First-principles data

amorphous Al2O3 with 7.2 OH per nm², full inhibitor layer of hexanethiol (bound by HexSH + OH* → C6H13S* + H2O), 1.11 nm² cell, 4.5 molecules per nm² by ωB97M-V//r2SCAN+rVV10 (remark: r2SCAN+rVV10 missed its lab check on layers' densities and losses; one patch of a glass that a learned potential made; the slab has a lower form) => reaction energy per molecule, averaged over the layer -0.15 eV, reaction energy of putting back the most weakly held molecule -0.28 eV